{"formula": "In3AlN4", "sg": "Cm", "xc": "PBEsol", "cell volume per atom [Å³ per atom]": 14}
{"formula": "orthorhombic TiNbMo₂", "sg": "Imm2", "xc": "rev-vdW-DF2", "theoretical E_gap [eV]": 0.0}